Simulation summary

* hexagonal La2O3 [P-3m1], C on O's site, in its lowest form at each charge: r²SCAN (remark: the supercell may bias an open shell's anisotropy; not checked against measurements) lowest principal value of the elastic dipole (positive if it expands the crystal) (charge -1, Fermi level at the valence band top) 5.8 eV, middle principal value of the elastic dipole (positive if it expands the crystal) (charge -1, Fermi level at the valence band top) 7.1 eV, highest principal value of the elastic dipole (positive if it expands the crystal) (charge -1, Fermi level at the valence band top) 7.1 eV
* the gas-phase ion-pair formation e⁻ + ZnEt(OEt) → Zn(OEt)⁻ + C2H5⁺ + e⁻: ωB97M-V//ωB97X-D3(BJ) (remark: not checked against measurements) thermochemical threshold energy at 0 K 9.25 eV
* amorphous Si₄₀C₄₄H₆₀ (SiC:H, [H] = 42 at.%), reaction Si-H + H2 → Si-H + H2 of one molecule with one Si-H bond, at one 1.5 Å bond picked for a low product, with the attacked Si bonded to 1 H and 3 C, and the leaving H to 1 Si, at the transition state: r2SCAN+rVV10 (remark: the glass is a bond-switching model; other bonds change too) Bader charge of the attacked Si 2.76 e, Bader charge of the leaving H -0.49 e, Bader charge of the molecule's attacking H -0.34 e, Bader charge of the transferred H 0.07 e
* free pair of neutral sulfur and lanthanum atoms, unrestricted formalism, lowest electronic state obtained: scalar-relativistic r2SCAN expectation value of S² (1.2 Å apart) 3.75, expectation value of S² (1.3 Å apart) 3.76, expectation value of S² (1.4 Å apart) 0.96, expectation value of S² (1.5 Å apart) 0.98, expectation value of S² (1.6 Å apart) 0.76, expectation value of S² (1.8 Å apart) 0.75
* Si(100)-p(2×2) (clean, buckled dimers), intact adsorbed SiMe3(OMe), coverage 0.85 × 10¹⁴ cm⁻²: r2SCAN on r2SCAN+rVV10 geometries (remark: at best metastable, as a reacted form is lower) shift of the vacuum level by the adsorbate (relative to the adsorbate-free surface) -1.30 eV
* electron-attachment-induced fragmentation of vapor-phase SI₂ into SI⁻ and neutral I: r2SCAN-D4//ωB97X-D3(BJ) (remark: not checked against measurements) thermochemical threshold energy at 0 K -0.86 eV
* amorphous indium gallium zinc oxide with an atomic ratio of In:Ga:Zn = 5:1:6, O atom (bonded to 2 In and 2 Zn; 3.02 Å from the defect) at an O vacancy (charge 0; the missing O was bonded to 3 In and 1 Zn; nearest metals In at 1.5 Å, Zn at 1.8 Å, In at 2.3 Å, In at 2.9 Å and Zn at 3.3 Å): HSE06 on r2SCAN geometries (remark: such values missed their lab check; a learned potential made the glass) quadrupole coupling C_Q of ¹⁷O 3.99 MHz
* alpha-Al₂O₃, N interstitial, charge +1, spin 1, about C1 symmetry, nucleus: Al with 5 O at 1.78 to 2.00 Å and 1 N at 1.90 Å, 1.9 Å from the atom with the most spin: PBEsol on HSE06 geometries (remark: a lower, rearranged state exists; the ground state is unsure) net spin on the atom (in its Voronoi cell) 0.033 electrons
* O vacancy near the interface of a-SiO₂ on ML MoS₂, 2.5 Å into the amorphous SiO2 from interface 1, total charge +1, reaction: Si-H-Si → Si-Si + H on a nearby anion: HISS + transition-state theory with a kT/h prefactor (remark: one path at one site in one model; not checked against measurements) log10 of the zero-point-corrected forward rate per second (at 125 °C) -24.9, log10 of the zero-point-corrected forward rate per second (at 400 °C) -9.2
* gas-phase dissociative electron attachment e⁻ + AlCl(NMe2)2 → Al(NMe2)2⁻ + Cl: r2SCAN-D4//ωB97X-D3(BJ) (remark: not checked against measurements) thermochemical threshold energy at 0 K 4.09 eV
* reaction W(s) + WCl6(g) → 2 WCl3(s): rev-vdW-DF2 (remark: this method missed its lab check, putting depositions too far uphill) electronic reaction energy -1.17 eV, reaction free energy with each gas at 1 bar (200 °C) -0.21 eV, reaction free energy with each gas at 1 bar (300 °C) -0.03 eV, reaction free energy with each gas at 1 bar (400 °C) 0.16 eV
* α-quartz SiO₂, Be-on-Si substitution, most stable geometry for each charge state: HSEsol (remark: the supercell may bias an open shell's anisotropy; not checked against measurements) slope of the formation energy with tensile biaxial strain in the (001) plane (charge -1, Fermi level at the valence band top) -43 meV/%, slope of the formation energy with tensile strain under uniaxial stress along [100] (charge -1, Fermi level at the valence band top, minimum over orientations) -33 meV/%, slope of the formation energy with tensile strain under uniaxial stress along [100] (charge -1, Fermi level at the valence band top, maximum over orientations) 1 meV/%
* Cr in place of Al at the 180° domain wall on (11-20) in wurtzite AlN, the armchair inversion boundary, charge 0, one defect per 107 Å² of wall, wall moving held flat: PBEsol on r2SCAN+rVV10 geometries (remark: not checked against measurements) barrier for the wall to step through the defect (easier direction) 1.716 eV, barrier for the wall to step through the defect (harder direction) 1.716 eV, highest overall climb for the wall to pass the defect (easier direction) 2.113 eV, highest overall climb for the wall to pass the defect (harder direction) 2.126 eV, barrier for the same area of wall without the defect 1.873 eV
* defect complex of N_O and H near the interface of amorphous HfO₂ on amorphous InGa₃Zn₂O₈, at a depth of 6.4 Å in amorphous InGa₃Zn₂O₈ from interface 1: HISS (remark: one site in one model; the passivant doesn't stay bonded at the defect; its depth differs with its charge; not checked against measurements) binding energy (positive if bound) relative to a free H atom (charge +1 before and after) 4.31 eV
* gas-phase dissociative ionization e⁻ + NEtMe → MeN=CH2 + CH3⁺ + 2 e⁻, parent molecule: ethylmethylaminyl radical: PBE0-D3(BJ)//ωB97X-D3(BJ) (remark: not checked against measurements) thermochemical threshold energy at 0 K 11.17 eV
* amorphous In-Ga-Zn oxide (In:Ga:Zn = 1:3:2), O atom (neighbours Ga at 1.86 Å (which has 4 O), Ga at 1.88 Å (4 O), Zn at 1.95 Å (4 O); 2.41 Å from the defect) at an O vacancy holding one H (charge +1; as H on metal; the missing O was bonded to 2 In, 1 Ga and 1 Zn; nearest metals In at 2.1 Å, In at 2.2 Å, Ga at 2.2 Å, Zn at 2.6 Å and Zn at 3.6 Å): r2SCAN ΔSCF (remark: not checked against measurements; a learned potential made the glass; without the cell's charged background, about 0.2 eV higher per unit of positive charge) core-level O 1s binding-energy shift (relative to its element's mean in the defect-free film) 0.42 eV
* amorphous indium gallium zinc oxide with an atomic ratio of In:Ga:Zn = 3:1:1, In atom (bonded to 4 O; to 5 O without the defect; 2.16 Å from the defect) at an O vacancy (charge 0; the missing O was bonded to 2 In and 1 Zn; nearest metals In at 1.3 Å, In at 2.2 Å, Zn at 2.8 Å, Ga at 3.2 Å and In at 3.5 Å): LAK on r2SCAN geometries (remark: such values missed their lab check, which had only other elements; a learned potential made the glass; includes a lasting rearrangement of the glass; the sign means little, as η is near 1) quadrupole coupling C_Q of ¹¹⁵In -266 MHz
* alpha-Si₃N₄, Ir-on-Si substitution, 6c Wyckoff site, 4 N neighbors, mean distance 1.74 Å: r2SCAN with HSE06 band edges (remark: a further charge may be stable; a charge may not be stable; the carriers may be the host's own) highest stable charge 2 e
* regular Si-Si bond with added 2 H near the interface of SiO2 on Si(001) (model 2), 1.9 Å on the silicon side of interface no. 1: HISS (remark: one site in one model; a metastable level in HSE06; the same calculation in HSE06 missed its lab check) transition level above valence band of Si (+2/+1) 0.38 eV
* otherwise H-covered Si(001)-2×1, reaction SiH2Cl2(g) → SiH2Cl* + Cl* (dissociative adsorption; SiH2Cl goes to the Si atom and Cl to the Ge atom) at neighbouring atoms of two dimers in one row (bare Si and bare Ge), 2.36 nm² cell: r2SCAN+rVV10 length of the new Si-Si bond in the product 2.35 Å, length of the new Cl-Ge bond in the product 2.19 Å
* Ni-site S at the commensurate NiAl(110)/3C-SiC(111) heterointerface, Si-terminated on the SiC side, one impurity atom per 1.16 nm², near-coincidence match of 10:14 surface cells, in-plane rotation 10.9°, misfit accommodated by straining SiC 1.4% and -0.6%: RPBE (remark: not checked against measurements; an idealized interface, with no sites tried inside the SiC) segregation energy from a substitutional site in bulk NiAl (negative if bound) (most stable site) -2.16 eV
* bare TiN(100), reaction [C2H3O2]* + MoCl5 → Cl* + [C2H3O2]MoCl4* at a full inhibitor layer of acetic acid (bound by AcOH → C2H3O2* + ½ H2; 5.6 per nm²), 1.78 nm² cell: optB88-vdW//r2SCAN+rVV10 (remark: not checked against measurements; its electronic state is in doubt) reaction energy (from the separated reactants to the adsorbed products) -1.27 eV
* the gas-phase ion-pair formation e⁻ + InMe(dmae) → In(dmae)⁺ + CH3⁻ + e⁻, dmae: 2-dimethylaminoethoxo: ωB97M-V//ωB97X-D3(BJ) (remark: not checked against measurements) thermochemical threshold energy at 0 K 8.35 eV
* amorphous InGaZnO₄ capped with amorphous Al₂O₃, In atom (bonded to 4 O at 2.08 to 2.16 Å and 1 F at 2.30 Å; bonded to the added F; 0.6 Å into the amorphous Al2O3 from the interface) at an O vacancy with added F (charge +1; 2.3 Å into the amorphous Al2O3 from the interface) in a stack: r2SCAN ΔSCF on HSE06 geometries (remark: atoms' shifts narrowly missed their lab check; one small model of the interface; the band offset between the layers probably has the wrong sign) core-level In 3d binding-energy shift (relative to the mean line inside the amorphous InGaZnO4 without the defect) 0.57 eV
* Cu, substitutional Ir impurity: RPBE (remark: the same calculation in PBEsol missed its lab check) relaxation volume 3.0 Å³, slope of the formation energy with tensile biaxial strain in the (111) plane -30 meV/%, slope of the formation energy with tensile strain under uniaxial stress along [100] -4 meV/%
* methyl-terminated OSG (SiCOH) with Me/Si ≈ 0.67 (Si₂₇C₁₈O₄₅H₅₄ cell), reaction Si-O + H2S → Si-SH + H-O of one molecule with one Si-O bond, at a typical Si–O–Si linkage of 139°, breaking bond 1.62 Å, target Si bonded to 4 O, leaving O to 2 Si: rev-vdW-DF2 on r2SCAN+rVV10 geometries (remark: barely checked against measurements; the glass is a bond-switching model; probably about 0.2 eV too low, to judge by coupled cluster on molecules) transition-state energy (relative to the free gas and the empty glass) 1.77 eV, activation barrier (from the molecule's lowest state beside the bond) 2.12 eV
* monolayer BN on a polar monolayer of CuBiP2Se6, √7×√7 on 1×1 cells, rotated by 19°, the polar layer strained to fit, the polar layer's dipole away from BN, which lies on its side without the Cu: HSE06 on r2SCAN+rVV10 geometries (remark: not checked against measurements) valence band offset (BN's edge minus the polar layer's) -0.397 eV, valence band edge of BN relative to the vacuum below the polar layer -6.469 eV, conduction band offset (BN's edge minus the polar layer's) 3.522 eV, conduction band edge of BN relative to the vacuum below the polar layer -0.358 eV
* gas-phase dissociative ionization e⁻ + ZnEt2(OH2) → ZnEt2⁺ + H2O + 2 e⁻: ωB97M-V//ωB97X-D3(BJ) (remark: not checked against measurements) thermochemical threshold energy at 0 K 8.42 eV
* gas-phase reaction Cu(OtBu) → Cu(OH) + Me2C=CH2: ωB97M(2)//PBE0-D3(BJ) (remark: not checked against measurements) reaction enthalpy at 298 K 64.0 kJ/mol
* F on O's site in amorphous In-Ga-Zn oxide (In:Ga:Zn = 1:4:1), at an O site originally bonded to Ga at 1.87 Å, Ga at 2.10 Å, In at 2.18 Å: HSE06 (relaxed in HSE06) (remark: a learned potential made the glass; not checked against measurements; one site in one model) transition level below conduction band (+1/-1) -0.89 eV
* C₂H₂ adsorbed on NiSi(111) exposing both Ni and Si atoms: rev-vdW-DF2 zero-point energy change on adsorption 0.12 eV, net Bader charge on the adsorbate -1.45 e, work function change on adsorption (one adsorbate per 1.16 nm²) -0.32 eV, highest harmonic wavenumber of the adsorbate 3033 cm-1
* hydroxyl-covered MgO(111) bearing 13.1 bridge-bonded OH per nm², adsorbed product of the step O-Mg(C5H5)* + H2O → O-Mg(OH)* + CpH (earlier: MgCp2 binds at O-H and loses Cp as CpH), coverage 1.09 × 10¹⁴ cm⁻²: r2SCAN on r2SCAN+rVV10 geometries (remark: the product may have lower forms) shift of the vacuum level by the adsorbate (relative to the adsorbate-free surface) 1.28 eV